## 4H-SiC(11-20) with 3.7 H per nm² adsorbed onto the initially bare surface, reaction H(g) → H(surface), lateral cell area of 1.07 nm²
HSE06//r2SCAN+rVV10 results
remark: r2SCAN+rVV10 missed its lab check on metals
average reaction energy from zero to this coverage: -3.55 eV

## Br-adsorbed GaAs(110) (θ = 1.5 Br/nm², initially adsorbate-free surface), reaction 1/2 Br2(g) → Br(surface), lateral cell area of 1.35 nm²
RPBE//r2SCAN+rVV10 results
remark: r2SCAN+rVV10 missed its lab check on metals
average reaction energy from zero to this coverage: -1.00 eV

## hydroxylated MgO(111), with 13.1 bridging OH per nm², after replacing 9.8 OH per nm² by F, reaction OH(surface) + 1/2 F2(g) → F(surface) + 1/2 O2(g) + 1/2 H2(g), 0.92 nm² cell
r2SCAN+rVV10 results
remark: not checked against measurements
average reaction energy from zero to this coverage: -1.09 eV

## AlN(0001) with F:Al(top) = 3:4 after 1.0 HF per nm² have adsorbed, reaction HF(g) → HF(surface, split or whole), lateral cell area of 1.00 nm²
RPA@PBEsol//r2SCAN+rVV10 results
remark: not checked against measurements; a rebuilt layer, which a real surface needn't reach; the polar slab has an unscreened field
average reaction energy from zero to this coverage: -1.57 eV

## initially bare Au(111), after adsorbing 3.4 O per nm², reaction 1/2 O2(g) → O(surface), 0.87 nm² cell
rev-vdW-DF2//r2SCAN+rVV10 results
remark: r2SCAN+rVV10 missed its lab check; a rebuilt layer, which a real surface needn't reach
average reaction energy from zero to this coverage: -0.11 eV
average ΔE of reaction over the coverage range from 1.1 per nm² to the present coverage: -0.10 eV

## Si(111)(2×2) + 3.9 Cl/nm², adsorbed on the bare adatom–rest-atom surface, reaction Cl(g) → Cl(surface), lateral cell area of 1.53 nm²
rev-vdW-DF2//r2SCAN+rVV10 results
remark: r2SCAN+rVV10 missed its lab check on metals
average reaction energy from zero to this coverage: -3.97 eV

## Ge(111), each top Ge atom capped by one H, after adsorption of 1.6 HF nm⁻², reaction HF(g) → HF(surface, split or whole), lateral cell area of 1.25 nm²
r2SCAN+rVV10 results
remark: this method missed its lab check on metals; a rebuilt layer, which a real surface needn't reach
average reaction energy from zero to this coverage: -0.13 eV
average ΔE of reaction over the coverage range from 0.8 per nm² to the present coverage: -0.51 eV

## F/W(100) with 20.0 F atoms nm⁻² adsorbed on the originally clean surface, reaction HF(g) → F(surface) + 1/2 H2(g), lateral cell area of 0.80 nm²
RPBE//r2SCAN+rVV10 results
remark: r2SCAN+rVV10 missed its lab check; a rebuilt layer, which a real surface needn't reach; r2SCAN+rVV10's magnetism here may be an artefact
average reaction energy from zero to this coverage: -0.80 eV

## β-Si3N4(10-10) with 4.5 NH2 and 4.5 NH per nm², after replacing 4.5 NH2 per nm² by Br, reaction NH2(surface) + HBr(g) → Br(surface) + NH3(g), lateral cell area of 1.32 nm²
rev-vdW-DF2//r2SCAN+rVV10 results
remark: not checked against measurements
average reaction energy from zero to this coverage: -0.02 eV
average ΔE of reaction over the coverage range from 3.0 per nm² to the present coverage: 0.08 eV

## S/Rh(111) with 16.1 S atoms nm⁻² adsorbed on the originally clean surface, reaction H2S(g) → S(surface) + H2(g), lateral cell area of 0.75 nm²
RPBE//r2SCAN+rVV10 results
remark: r2SCAN+rVV10 missed its lab check; a rebuilt layer, which a real surface needn't reach; r2SCAN+rVV10's magnetism here may be an artefact
average reaction energy from zero to this coverage: -0.67 eV

## initially bare (100) surface of ZrN after N→O exchange of 9.5 per nm², reaction N(surface) + 1/2 O2(g) → O(surface) + 1/2 N2(g), lateral cell area of 0.84 nm²
r2SCAN+rVV10 results
remark: not checked against measurements
average reaction energy from zero to this coverage: -1.59 eV

## asymmetric-dimer Si0.5Ge0.5(100)-p(2×2) dosed from the pristine state to 8.2 adsorbed Cl per nm², reaction 1/2 Cl2(g) → Cl(surface), lateral cell area of 1.23 nm²
rev-vdW-DF2//r2SCAN+rVV10 results
remark: r2SCAN+rVV10 missed its lab check on metals; a rebuilt layer, which a real surface needn't reach; one random arrangement of the alloy
average reaction energy from zero to this coverage: -2.12 eV
average ΔE of reaction over the coverage range from 6.5 per nm² to the present coverage: -1.61 eV

## fluorinated monoclinic ZrO2(001) with a bridging F coverage of 7.5 per nm², in which 3.7 O per nm² have been replaced by 2 F each, reaction O(surface) + 2 HF(g) → 2 F(surface) + H2O(g), lateral cell area of 1.07 nm²
HSE06//r2SCAN+rVV10 results
remark: not checked against measurements
average reaction energy from zero to this coverage: -1.49 eV
average ΔE of reaction over the coverage range from 2.8 per nm² to the present coverage: -1.41 eV

## GaN(0001), with NH2 on three in four of the top Ga atoms and NH3 on the rest, after replacing 1.0 NH2 per nm² by Cl, reaction NH2(surface) + 1/2 Cl2(g) → Cl(surface) + 1/2 N2(g) + H2(g), 1.05 nm² cell
rev-vdW-DF2//r2SCAN+rVV10 results
remark: not checked against measurements; the polar slab has an unscreened field
average reaction energy from zero to this coverage: -1.31 eV

## H/Ru(10-10) with 17.4 H atoms nm⁻² adsorbed on the originally clean surface, reaction 1/2 H2(g) → H(surface), lateral cell area of 0.92 nm²
RPBE//r2SCAN+rVV10 results
remark: r2SCAN+rVV10 missed its lab check; r2SCAN+rVV10's magnetism here may be an artefact
average reaction energy from zero to this coverage: -0.33 eV
average ΔE of reaction over the coverage range from 13.1 per nm² to the present coverage: -0.17 eV

## Cl/Co(0001) with 9.5 Cl atoms nm⁻² adsorbed on the originally clean surface, reaction Cl(g) → Cl(surface), lateral cell area of 0.63 nm²
r2SCAN+rVV10 results
remark: this method missed its lab check
average reaction energy from zero to this coverage: -3.60 eV

## reconstructed alpha-cristobalite SiO2(101) slab with NH2, 0.6 HCl per nm² adsorbed, reaction HCl(g) → HCl(surface, split or whole), lateral cell area of 1.63 nm²
HSE06//r2SCAN+rVV10 results
remark: not checked against measurements; the surface is metastable, as it has a lower form
average reaction energy from zero to this coverage: -0.54 eV

## O-adsorbed InP(110) (θ = 8.2 O/nm², initially adsorbate-free surface), reaction H2O(g) → O(surface) + H2(g), lateral cell area of 1.47 nm²
HSE06//r2SCAN+rVV10 results
remark: r2SCAN+rVV10 missed its lab check on metals; a rebuilt layer, which a real surface needn't reach
average reaction energy from zero to this coverage: -0.33 eV

## fluorinated hexagonal La2O3(0001) with F in a reconstructed form, loaded with 5.0 HF molecules per nm², reaction HF(g) → HF(surface, split or whole), lateral cell area of 1.20 nm²
RPBE//r2SCAN+rVV10 results
remark: not checked against measurements; a rebuilt layer, which a real surface needn't reach
average reaction energy from zero to this coverage: -1.06 eV
average ΔE of reaction over the coverage range from 3.3 per nm² to the present coverage: -1.41 eV

## initially bare Pd(111), after adsorbing 15.3 O per nm², reaction H2O(g) → O(surface) + H2(g), 0.79 nm² cell
rev-vdW-DF2//r2SCAN+rVV10 results
remark: r2SCAN+rVV10 missed its lab check; a rebuilt layer, which a real surface needn't reach; its electronic state is in doubt; r2SCAN+rVV10's magnetism here may be an artefact
average reaction energy from zero to this coverage: 1.59 eV

## originally bare (1-102) face of alpha-Al2O3 after uptake of 4.1 HBr molecules per square nanometer, reaction HBr(g) → HBr(surface, split or whole), lateral cell area of 1.22 nm²
r2SCAN+rVV10 results
remark: not checked against measurements
average reaction energy from zero to this coverage: -2.05 eV
average ΔE of reaction over the coverage range from 1.6 per nm² to the present coverage: -2.03 eV

## TiO2(110) (rutile, initially clean) + 3.5 HBr(ads) per nm², reaction HBr(g) → HBr(surface, split or whole), lateral cell area of 1.15 nm²
RPBE//r2SCAN+rVV10 results
remark: not checked against measurements; a rebuilt layer, which a real surface needn't reach; sensitive to the slab's thickness
average ΔE of reaction over the coverage range from 2.6 per nm² to the present coverage: -0.25 eV

## originally adsorbate-free bixbyite Y2O3(111) following oxygen-to-bromine exchange (1.5 O removed per nm², 2 Br added per O removed), reaction O(surface) + 2 HBr(g) → 2 Br(surface) + H2O(g), lateral cell area of 1.94 nm²
r2SCAN+rVV10 results
remark: not checked against measurements
average reaction energy from zero to this coverage: -3.87 eV
average ΔE of reaction over the coverage range from 0.5 per nm² to the present coverage: -3.78 eV

## originally adsorbate-free NiSi(010) (space group setting Pnma, shortest cell edge b) after an uptake of 14.2 S atoms/nm², reaction S(g) → S(surface), lateral cell area of 1.13 nm²
RPBE//r2SCAN+rVV10 results
remark: not checked against measurements; a rebuilt layer, which a real surface needn't reach; the starting surface has a lower form
average reaction energy from zero to this coverage: -3.77 eV

## initially bare CoSi2(111), ending in a Si-Co-Si trilayer, after adsorbing 0.9 S per nm², reaction 1/2 S2(g) → S(surface), 1.10 nm² cell
rev-vdW-DF2//r2SCAN+rVV10 results
remark: not checked against measurements
average reaction energy from zero to this coverage: -1.89 eV

## initially bare Ag(100), after adsorbing 3.0 O per nm², reaction H2O(g) → O(surface) + H2(g), 1.33 nm² cell
rev-vdW-DF2//r2SCAN+rVV10 results
remark: r2SCAN+rVV10 missed its lab check
average reaction energy from zero to this coverage: 1.60 eV

## initially clean cubic TaN(100) after adsorption of 20.8 O atoms per nm², reaction H2O(g) → O(surface) + H2(g), lateral cell area of 0.77 nm²
r2SCAN+rVV10 results
remark: not checked against measurements; a rebuilt layer, which a real surface needn't reach; r2SCAN+rVV10's magnetism here may be an artefact; the slab may be too thin; the starting surface has a lower form
average reaction energy from zero to this coverage: -1.91 eV

## initially bare (100) surface of NbN after N→O exchange of 5.2 per nm², reaction N(surface) + 1/2 O2(g) → O(surface) + 1/2 N2(g), lateral cell area of 0.78 nm²
RPBE//r2SCAN+rVV10 results
remark: not checked against measurements; the slab may be too thin
average reaction energy from zero to this coverage: -2.08 eV

## O/Nb(110) with 4.3 O atoms nm⁻² adsorbed on the originally clean surface, reaction O(g) → O(surface), lateral cell area of 0.92 nm²
RPBE//r2SCAN+rVV10 results
remark: r2SCAN+rVV10 missed its lab check
average reaction energy from zero to this coverage: -7.40 eV

## diamond(100)-2×1 with two H per dimer (one per atom) and an adsorbed HF coverage of 3.0 nm⁻², reaction HF(g) → HF(surface, split or whole), lateral cell area of 1.01 nm²
r2SCAN+rVV10 results
remark: this method missed its lab check on metals; a rebuilt layer, which a real surface needn't reach
average reaction energy from zero to this coverage: 0.03 eV
average ΔE of reaction over the coverage range from 2.0 per nm² to the present coverage: -0.50 eV

## initially bare Ta(110), after adsorbing 13.0 Cl per nm², reaction Cl(g) → Cl(surface), 0.92 nm² cell
rev-vdW-DF2//r2SCAN+rVV10 results
remark: r2SCAN+rVV10 missed its lab check
average reaction energy from zero to this coverage: -4.02 eV

## initially bare tetragonal SrTiO3(001), SrO-ended, after replacing 7.4 O per nm² by S, reaction O(surface) + 1/2 S2(g) → S(surface) + 1/2 O2(g), lateral cell area of 1.21 nm²
r2SCAN+rVV10 results
remark: not checked against measurements; a rebuilt layer, which a real surface needn't reach
average reaction energy from zero to this coverage: 1.43 eV